compound & system & theory & remark & result \\
\hline
magnesium substituting for a single rhodium atom 0.5 Å beneath the silicon-terminated (011) surface of RhSi in the MnP structure & indexed with b < a < c, Mg off-site after relaxation & RPBE on rescaled rev-vdW-DF2 geometries & the same calculation in rev-vdW-DF2 missed its lab check on pure metals & energy to replace one rhodium atom with magnesium using the elemental solids as reservoirs 1.34 eV; energy of segregation from the corresponding site 3.3 Å deep to this site (negative if favorable) -0.39 eV \\
single S impurity on a lattice site in the uppermost plane of the stepped (211) surface of Ir & S does not stay on-site when relaxed & rev-vdW-DF2 & this method missed its lab check on pure metals & E$_{sub}$ (S from H$_2$S(g) − H$_2$(g), Ir to Ir(s)) -1.78 eV; energy of segregation from the corresponding site 4.6 Å deep to this site (negative if favorable) -4.18 eV \\
substitutional P at a site 4.0 Å below the Rh(110) surface & - & BEEF-vdW on rescaled rev-vdW-DF2 geometries & the same calculation in rev-vdW-DF2 missed its lab check on pure metals & E$_{form}$(P_Rh) with respect to PH$_3$(g) − 3/2 H$_2$(g) and solid Rh -0.48 eV; energy of segregation from the corresponding site 5.2 Å deep to this site (negative if favorable) -0.02 eV \\
substitutional Ga at a site 1.8 Å below the Cu(100) surface & - & rev-vdW-DF2 & this method missed its lab check on pure metals & E$_{form}$(Ga_Cu) with respect to GaH$_3$(g) − 3/2 H$_2$(g) and solid Cu -1.78 eV; energy of segregation from the corresponding site 5.4 Å deep to this site (negative if favorable) 0.10 eV \\
Si/Ti-terminated C54-TiSi$_2$(131) with one Si atom 4.6 Å below the surface replaced by Al & lattice parameters a < b < c & r2SCAN+rVV10 on rescaled rev-vdW-DF2 geometries & the same calculation in rev-vdW-DF2 missed its lab check on pure metals & energy to replace one silicon atom with aluminum using the elemental solids as reservoirs 0.39 eV \\
Mo substituted at the Ta position in non-crystalline Ni$_{50}$Ta$_{50}$ & arithmetic mean over sites & RPBE on r2SCAN geometries & not checked against measurements; a learned potential made the glass; only 2 sites gave a value & substitutional formation energy referenced to bulk Mo and bulk Ta 0.09 eV \\
arsenic replacing one molybdenum atom 4.6 Å beneath the silicon-terminated (10-11) face of hexagonal MoSi$_2$ & - & r2SCAN+rVV10 on rescaled rev-vdW-DF2 geometries & the same calculation in rev-vdW-DF2 missed its lab check on pure metals & E$_{form}$(As_Mo) with respect to AsH$_3$(g) − 3/2 H$_2$(g) and solid Mo 4.59 eV \\
O in place of one Al atom 4.1 Å below the Al/Co-terminated CoAl(110) surface & O relaxes off the site & rev-vdW-DF2 & this method missed its lab check on pure metals & E$_{sub}$ (O from H$_2$O(g) − H$_2$(g), Al to Al(s)) 4.32 eV \\